DFT results

We ran r²SCAN with spin–orbit coupling on MgCr₄Se₈ (F-43m) and found that its spin magnetisation is 0.41 T.

We ran DFT (r2SCAN) on Sc₂ZrAs (Cmcm) and found that its Curie Weiss temperature is -36 K.

When SrSbSe₂F (P4/nmm) is calculated with r²SCAN+rVV10, the wavelength (dip in reflectance) is 690 nm and the reflectance (dip in reflectance) is 44 %.

We ran hybrid DFT (HSE06) on Co₄Pd₂Pt (Cmmm) and found that its calculated band gap is 0.00 eV.

We ran DFT (r2SCAN) on U3B2C4 (Immm) and found that its mean Bader basin volume (U) is 16.9 Å³, its mean Bader basin volume (B) is 5.4 Å³ and its mean Bader basin volume (C) is 12.1 Å³.

When Na₃Tl₃AgCl₈ (C2/m) is calculated with r²SCAN+rVV10, the volume is 27.3 Å³/atom.

When Sc₂NiIr (P4/mmm) is calculated with DFT (r2SCAN), the reflectance (450 nm) is 34 %, the reflectance (550 nm) is 37 %, the reflectance (633 nm) is 52 % and the reflectance (650 nm) is 55 %.

We ran r²SCAN with spin–orbit coupling on ScNbCo₂Bi₂ (Pmn2₁) and found that its valence spin splitting is 19 meV, its valence spin splitting coefficient α is 0.42 eV Å, its conduction spin splitting is 9 meV and its conduction spin splitting coefficient α is 0.21 eV Å.

When CaV(AsO₄)₂ (C2/m) is calculated with r²SCAN+U, the electron density of states mass is 5.6 m_e, the effective density of conduction states at 300 K is 3.3e+20 per cm³, the distance to the next conduction band of its spin is 0.20 eV, the hole mass is 8.3 m_e, the hole density of states mass is 9.2 m_e and the effective density of valence states at 300 K is 7e+20 per cm³.

When C₄H₆Cl₂CuN₂O₂ (Pc) is calculated with r²SCAN+rVV10, the bulk over shear modulus is 2.23, the longitudinal sound speed is 3.73 km/s, the transverse sound speed is 1.98 km/s, the mean sound speed is 2.21 km/s, the Debye temperature is 300 K and the minimum lattice thermal conductivity is 0.89 W/(m K).

When Sc₂Pd₁₂Ge₇ (P-6) is calculated with DFT (r2SCAN), the resistivity times mean free path along worst axis is 35.5 ×10⁻¹⁶ Ω m².

We ran DFT (r2SCAN) on Ir₃Si₂ (P-3m1) and found that its volume is 14.1 Å³/atom.